[LDA] Ge1 Na2 Se3 (P2₁/c), point defect S_Se (site 2 of 3), sublattice concentration 1/12 (remark: doubtful: it includes the strain energy of another functional's geometry): substitution energy = -0.3 eV
[r²SCAN] In6 Ir1 (P4/mmm), point defect Ni_Ir, sublattice concentration 1/4: substitution energy = 0.4 eV
[rev-vdW-DF2] Mg4PdAg2 (R-3m), Cd substituting for Ag, 1 in 8 (remark: doubtful: it includes the strain energy of another functional's geometry): substitution energy = 0.2 eV
[HSE06] C4 Nb1 Si1 Ta2 (P3m1), point defect P_C (next to 1 Nb and 3 Ta), sublattice concentration 1/16 (remark: doubtful: it includes the strain energy of another functional's geometry): substitution energy = 0.7 eV
[HSE06] C1 N5 Nb4 Ta2 (P6̄m2), point defect O_N (site 1 of 3), sublattice concentration 1/20: substitution energy = -1.7 eV
[HSE06] rock-salt scandium monoselenide (Fm3̄m), point defect Ti_Sc, sublattice concentration 1/16 (remark: doubtful: it includes the strain energy of another functional's geometry): substitution energy = 1.1 eV
[HSE06] Nb6WZn (I4/mmm), Ga substituting for Zn, 1 in 4 (remark: doubtful: it includes the strain energy of another functional's geometry): substitution energy = -0.8 eV
[HSE06+D3(BJ)] beta-indium monoselenide, point defect Ir_Se, sublattice concentration 1/16 (remark: doubtful: it includes the strain energy of another functional's geometry): substitution energy = 4.3 eV
[HSE06] CaBi2HfO6 (R3), Sb substituting for Bi (site 2 of 2), 1 in 6: substitution energy = -0.1 eV
[rVV10] 1T-platinum diselenide (P3̄m1), point defect Y_Pt, sublattice concentration 1/9 (remark: doubtful): substitution energy = -2.1 eV
[HSE06] ordered ZnSe₀.₃₇₅Te₀.₆₂₅ (P3m1), point defect P_Te (site 5 of 5), sublattice concentration 1/15 (remark: doubtful: it includes the strain energy of another functional's geometry): substitution energy = 1.6 eV
[AM05] Ge1 La3 Se2 (C2/m), point defect Si_Ge, sublattice concentration 1/5 (remark: doubtful: it includes the strain energy of another functional's geometry): substitution energy = 0.4 eV